Q: What does PBEsol give for a (132)-oriented surface of cubic Ni in Fm-3m (unreconstructed (111) vicinal) (remark: not checked against measurements)?
A: The electron work function is 4.72 eV.
Experimentally, Ni (Fm-3m) has a work function of 5.04 eV.

Task: estimate the r²SCAN result for a (10-10)-oriented surface of hexagonal TiB2 in P6/mmm (AlB2-type, stepped cut, slab 15.7 Å, a × b = 3.02 × 6.45 Å) (remark: r2SCAN probably overstates the clean faces' magnetism).
Answer: electron work function 3.49 eV
Measurements on TiB2 (P6/mmm) find a work function of 3.95 eV (probably effective work function, thermionic emission).

Task: estimate the r²SCAN result for the (101) surface of TiAl in P4/mmm (L10 structure, 15.6 Å slab, relaxed in the 1×1 cell, cut between atomic planes 1.42 Å apart, with Ti and Al outermost on both sides) (remark: r2SCAN probably overstates the clean faces' magnetism).
Answer: electron work function 3.97 eV

Task: estimate the r2SCAN+rVV10 on rescaled PBEsol geometries result for a (100)-oriented surface of cubic W in Im-3m (reconstruction not included) (remark: not checked against measurements).
Answer: electron work function 4.21 eV
As measured, it has a work function of 4.5 eV ((100) face, clean surface, generally accepted value).